| Formula | Case | Method | Remark | ¹¹⁵In quadrupolar coupling constant C_Q [MHz] |
|---|---|---|---|---|
| amorphous InGaZnO4 (cooled at 270 K/ps) | In atom (bonded to 6 O at 2.13 to 2.35 Å), defect-free, quenched sample 5 | LAK on r2SCAN geometries | such values missed their lab check, which had only other elements; a learned potential made the glass; the sign means little, as η is near 1 | -93 |